CuH2NaS2 (Pccm, No. 49)
functional: WC
remark: doubtful: it relaxed to a cell whose proportions differ from the given one's by over 8%
volume: 15.5 Å³ per atom